Computed values

La3HfAs4 (Cmmm, orthorhombic) by r2SCAN+rVV10 -> states at Fermi level with spin-orbit coupling 0.26 per eV per atom
Ca2Bi2O2S3 (C2/m, monoclinic) by r2SCAN+SOC -> r2SCAN gap with the coupling 1.52 eV
Sc5Ru4In (P4/mmm, tetragonal) by DFT (r2SCAN) -> plasma frequency 5.46 eV, rms Fermi velocity 6.17 ×10⁵ m/s, resistivity times mean free path 10.6 ×10⁻¹⁶ Ω m², lowest plasma frequency 4.46 eV, highest plasma frequency 5.90 eV, resistivity times mean free path along best axis 9.30 ×10⁻¹⁶ Ω m²
C19H17BrO2 (P21) by r2SCAN+rVV10 -> volume 9.8 Å³ per atom